Calculated properties

## PF2O* → PFO* + F* on Ru(0001)
harmonic transition-state theory on RPBE//rev-vdW-DF2 results
log10 of the forward rate constant in s⁻¹ at 200 °C: 3.8
log10 of the forward rate constant in s⁻¹ at 300 °C: 5.5
log10 of the forward rate constant in s⁻¹ at 400 °C: 6.6
300 °C reverse rate constant per site at unit coverages, log10(k/s⁻¹): 6.9

## N(CH3)2_ads + CH3OH_ads → HN(CH3)2_ads + CH3O_ads over Mo(111)
harmonic transition-state theory on optB88-vdW//rev-vdW-DF2 results
remark: the same calculation in rev-vdW-DF2 missed its lab check on barriers
common logarithm of the rate constant of the forward reaction in s⁻¹ per site, at 200 °C and unit coverages: 10.3
common logarithm of the rate constant of the forward reaction in s⁻¹ per site, at 300 °C and unit coverages: 10.7
common logarithm of the rate constant of the forward reaction in s⁻¹ per site, at 400 °C and unit coverages: 11.0
300 °C reverse rate constant per site at unit coverages, log10(k/s⁻¹): 6.2